Computed values

PET-MAD-S 1.6 (machine-learned potential) run on AlGa4 in C2/m finished: compression modulus = 58 GPa
DFT-PBEsol run on AlGaIn3N5 in R3m finished: compression modulus = 153 GPa